Computed values

Q: What does DFT-PBEsol give for a (010) slab of ScHfAu4 in #12 (3.5 Å film)?
A: The work function is 4.24 eV.

Task: estimate the GAM result for a (001) slab of Co4Ni in #71 (12.2 Å film).
Answer: work function 4.08 eV

Task: estimate the HSE12s result for the (10-10) surface of Ba2PdSn6 in P-3m1 (5.9 Å film).
Answer: work function 3.22 eV

Q: What does DFT (r2SCAN) give for a (100) slab of Fe4Pt2Pd3 in #12 (4.0 Å film)?
A: The work function is 4.56 eV.

Task: estimate the mBEEF result for a (110) slab of RuPdGa2 in #123 (4.3 Å film).
Answer: work function 4.87 eV

Task: estimate the hybrid DFT (HSE06) result for a (11-20) slab of Ag2Cu7 in #148 (9.1 Å film) (remark: doubtful: the k-mesh, or the interpolation on it, may be too coarse).
Answer: work function 4.33 eV

Task: estimate the SCAN+rVV10 result for a (100) slab of Mg5La2Sc in #139 (12.5 Å film) (remark: doubtful: the cell's symmetry or starting geometry may have kept it from a lower structure).
Answer: work function 3.46 eV

Task: estimate the HSE06+D3(BJ) result for a sheet of TiSnSe4 in C2/m (1 layer) (remark: doubtful: the cells may differ in a second way, such as a distortion that only some of them made, so their differences needn't come from the stated change).
Answer: work function 6.06 eV

Q: What does DFT-PBEsol give for a (110) slab of ScNiCu in #107 (11.3 Å film)?
A: The work function is 3.70 eV.

Task: estimate the hybrid DFT (HSE06) result for a (11-20) slab of PdNiAuIn2 in #156 (6.6 Å film).
Answer: work function 4.42 eV

Task: estimate the r2SCAN+SOC result for a (001) slab of YPt4Ge in #51 (6.8 Å film).
Answer: work function 3.57 eV

Q: What does DFT-PBEsol give for a (10-10) slab of Sc2GeN in #194 (13.9 Å film) (remark: doubtful: the cell's symmetry or starting geometry may have kept it from a lower structure)?
A: The work function is 3.56 eV.